Calculations on a Zn atom (neighbours O at 1.84, 1.90 and 1.93 Å; H at 1.74 Å; nearest metal Ga at 2.91 Å; 1.74 Å from the defect) at interstitial H (charge 0; as H on metal; nearest metals Zn at 1.7 Å, In at 2.6 Å, In at 2.8 Å, In at 3.0 Å and Ga at 3.2 Å) in low-density non-crystalline InGaZnO4 (mass density 4.75 g/cm³) with HSE06 on r2SCAN geometries (remark: a learned potential made the glass; the structure isn't a minimum in HSE06; the isotropic part lacks core polarization; this form is never the stable one in HSE06) yield an a_iso(⁶⁷Zn) of -51.7 MHz, a ⁶⁷Zn hyperfine tensor eigenvalue closest to zero of -26.1 MHz, a ⁶⁷Zn hyperfine principal value (intermediate in magnitude) of -61.0 MHz and a principal ⁶⁷Zn hyperfine coupling constant of largest magnitude of -67.9 MHz.

With LAK on r2SCAN geometries, we obtain for a Zn atom (neighbours O at 1.93, 2.01, 2.05 and 2.06 Å; H at 1.73 Å; nearest metal Zn at 2.97 Å; 1.73 Å from the defect) at interstitial H (charge 0; as H on metal; nearest metals Zn at 1.7 Å, Zn at 2.0 Å, Ga at 3.0 Å, Ga at 3.1 Å and Ga at 3.1 Å) in a-Ga-Zn-O (cation ratio Ga:Zn = 1:1) (remark: a learned potential made the glass; the isotropic part lacks core polarization; this form is never the stable one in HSE06) an a_iso(⁶⁷Zn) of -8.1 MHz, a ⁶⁷Zn hyperfine tensor eigenvalue closest to zero of -7.7 MHz, a ⁶⁷Zn hyperfine principal value (intermediate in magnitude) of 13.7 MHz and a principal ⁶⁷Zn hyperfine coupling constant of largest magnitude of -30.4 MHz.

With HSE06 on r2SCAN geometries, we obtain for a Zn atom (neighbours O at 1.88, 1.93 and 1.95 Å; H at 1.74 Å; nearest metal Zn at 2.92 Å; 1.74 Å from the defect) at interstitial H (charge 0; as H on metal; nearest metals Zn at 1.7 Å, Zn at 1.7 Å, Zn at 2.4 Å, Zn at 2.5 Å and Zn at 2.9 Å) in a-In-Zn-O (cation ratio In:Zn = 1:5) (remark: a learned potential made the glass; the structure isn't a minimum in HSE06; the isotropic part lacks core polarization; this form is never the stable one in HSE06) an a_iso(⁶⁷Zn) of -43.7 MHz, a ⁶⁷Zn hyperfine tensor eigenvalue closest to zero of -26.2 MHz, a ⁶⁷Zn hyperfine principal value (intermediate in magnitude) of -49.9 MHz and a principal ⁶⁷Zn hyperfine coupling constant of largest magnitude of -55.1 MHz.

With DFT (r2SCAN), we obtain for a Zn atom (neighbours O at 1.92, 1.94 and 2.05 Å; nearest metal Ga at 2.70 Å; 2.34 Å from the defect) at an O vacancy (charge +1; the missing O was bonded to 1 In, 1 Ga and 1 Zn; nearest metals In at 2.3 Å, Zn at 2.3 Å, Ga at 2.6 Å, Zn at 3.2 Å and Ga at 3.6 Å) in amorphous In-Ga-Zn oxide (In:Ga:Zn = 1:3:2) (remark: not checked against measurements; a learned potential made the glass; it may ionize in a larger cell; the isotropic part lacks core polarization; this form is never the stable one in HSE06) an a_iso(⁶⁷Zn) of 192 MHz, a ⁶⁷Zn hyperfine tensor eigenvalue closest to zero of 185 MHz, a ⁶⁷Zn hyperfine principal value (intermediate in magnitude) of 186 MHz and a principal ⁶⁷Zn hyperfine coupling constant of largest magnitude of 203 MHz.

Calculations on a Zn atom (neighbours O at 2.00, 2.00, 2.02 and 2.36 Å; nearest metal Zn at 2.73 Å; 2.25 Å from the defect) with the most spin in its sphere at an O vacancy (charge +1; the missing O was bonded to 4 Zn; nearest metals Zn at 1.8 Å, Zn at 2.2 Å, Zn at 2.2 Å, Zn at 2.5 Å and Zn at 3.3 Å) in a-Ga-Zn-O (cation ratio Ga:Zn = 1:2) with DFT (r2SCAN) (remark: not checked against measurements; a learned potential made the glass; it may ionize in a larger cell; the isotropic part lacks core polarization; this form is never the stable one in HSE06) yield an a_iso(⁶⁷Zn) of 203 MHz, a ⁶⁷Zn hyperfine tensor eigenvalue closest to zero of 197 MHz, a ⁶⁷Zn hyperfine principal value (intermediate in magnitude) of 201 MHz and a principal ⁶⁷Zn hyperfine coupling constant of largest magnitude of 211 MHz.

Calculations on a Zn atom (neighbours O at 1.98, 2.01 and 2.02 Å; nearest metal Zn at 2.58 Å; 1.64 Å from the defect) with the most spin in its sphere at an O vacancy (charge +1; the missing O was bonded to 4 Zn; nearest metals Zn at 1.6 Å, Zn at 2.1 Å, Zn at 2.7 Å, Zn at 2.7 Å and Ga at 3.2 Å) in a-Ga-Zn-O (cation ratio Ga:Zn = 1:5) with HSE06 on r2SCAN geometries (remark: not checked against measurements; a learned potential made the glass; the isotropic part lacks core polarization; this form is never the stable one in HSE06) yield an a_iso(⁶⁷Zn) of 317 MHz, a ⁶⁷Zn hyperfine tensor eigenvalue closest to zero of 304 MHz, a ⁶⁷Zn hyperfine principal value (intermediate in magnitude) of 309 MHz and a principal ⁶⁷Zn hyperfine coupling constant of largest magnitude of 339 MHz.

Calculations on a Zn atom (neighbours O at 1.90, 1.92, 2.00 and 2.06 Å; nearest metal Zn at 2.76 Å; 4.83 Å from the defect) at an O vacancy (charge +1; the missing O was bonded to 1 In, 1 Ga and 2 Zn; nearest metals In at 1.8 Å, Zn at 2.4 Å, Zn at 2.4 Å, Ga at 2.7 Å and Zn at 3.4 Å) in non-crystalline In–Ga–Zn oxide with [In]:[Ga]:[Zn] = 1:1:2 with LAK on r2SCAN geometries (remark: not checked against measurements; a learned potential made the glass; the isotropic part lacks core polarization; this form is never the stable one in HSE06) yield an a_iso(⁶⁷Zn) of 6.8 MHz, a ⁶⁷Zn hyperfine tensor eigenvalue closest to zero of 6.1 MHz, a ⁶⁷Zn hyperfine principal value (intermediate in magnitude) of 6.3 MHz and a principal ⁶⁷Zn hyperfine coupling constant of largest magnitude of 8.0 MHz.

Calculations on a Zn atom (neighbours O at 1.95, 1.95 and 1.98 Å; H at 1.68 Å; nearest metal Ga at 3.15 Å; 1.68 Å from the defect) at interstitial H (charge 0; as H on metal; nearest metals Zn at 1.7 Å, Zn at 1.8 Å, Zn at 3.0 Å, In at 3.6 Å and In at 3.7 Å) in amorphous In-Ga-Zn oxide (In:Ga:Zn = 3:1:2) with HSE06 on r2SCAN geometries (remark: a learned potential made the glass; the structure isn't a minimum in HSE06; the isotropic part lacks core polarization; this form is never the stable one in HSE06) yield an a_iso(⁶⁷Zn) of 15.8 MHz, a ⁶⁷Zn hyperfine tensor eigenvalue closest to zero of 4.5 MHz, a ⁶⁷Zn hyperfine principal value (intermediate in magnitude) of 13.6 MHz and a principal ⁶⁷Zn hyperfine coupling constant of largest magnitude of 29.2 MHz.